- Nb₅Pd₂ (I4/mmm): HSE06 calculated energy gap 0.00 eV
- BaMn2PSb (I4mm), on the lattice of BaMn2PAs: PBEsol mean density of states in a window of roughly ±0.2 eV centred on EF 0.660 states/eV per atom, spin polarization P close to the Fermi level -18.32 %, highest spin moment of any atom 1.674 μ_B, magnetocrystalline anisotropy energy (positive for an easy axis) 0.159 meV per atom, magneto-crystalline anisotropy energy (MAE) per volume (positive values favour an easy axis) 1.372 MJ/m³, local orbital moment on the most magnetic species 0.032 μ_B
- Se₅SnZn₄ (I-4m2): r2SCAN ΔHf -0.66 eV atom⁻¹
- CoMoRuSi₃ (Pmm2): WC (remark: doubtful: it includes the strain energy of another functional's geometry) ΔHf -0.32 eV atom⁻¹
- CoPd2Ni9 (I4/mmm), I4/mmm order with 67% unlike pairs: EAM (force field) transverse sound velocity vt of the polycrystalline aggregate 2.691 km/s, Debye temperature from elastic constants 395.7 K
- Au2Al (C2/c): PBEsol V/N 16.5 Å³/atom
- AuPt₅ (Cmmm): TM ΔHf 0.04 eV atom⁻¹
- Pd5Ag2Te (I4mm): SevenNet-0 (machine-learned potential) ΔHf -0.15 eV atom⁻¹
- Hf₃S₂SeTaTe₅ (Pm), -1.5% equibiaxial strain in (010): HSE06+D3(BJ) mean density of states in a window of roughly ±0.4 eV centred on EF 0.290 states/eV per atom, E(ε) − E(0) 3.363 meV per atom, half-trace of the in-plane stress tensor (compression negative) -1.468 GPa
- MnSTe (F-43m): PBEsol (remark: without LO-TO splitting) highest-frequency Γ mode without LO–TO splitting 479 cm^-1
- LaOsAl4 (Pmma), -1.2% biaxial strain in the (010) plane: BEEF-vdW (remark: doubtful) E(ε) − E(0) 2.859 meV per atom
- WNiCoCu (F-43m), on the lattice of WRhCoCu: MGGAC (remark: doubtful) total magnetic moment per atom 0.50 μ_B/atom
- Al₂BaO₆Ti (R-3): HSE06 calculated smallest direct gap 5.140 eV
- C₃CrHfTa (Imm2): r2SCAN mean density of states in a window of roughly ±0.2 eV centred on EF 0.253 states/eV per atom, spin polarization P close to the Fermi level 41.35 %, highest spin moment of any atom 2.593 μ_B
- In₂MnO₆Sn (R3), -1.5% equibiaxial strain in (10-10): r2SCAN-L mean density of states in a window of roughly ±0.2 eV centred on EF 0.176 states/eV per atom, spin polarization P close to the Fermi level 96.62 %, highest spin moment of any atom 4.488 μ_B
- MnP₂PdZr₄ (Pm): PET-OMat-S (machine-learned potential) lowest zone-center optical phonon frequency (negative if imaginary) 101.0 cm^-1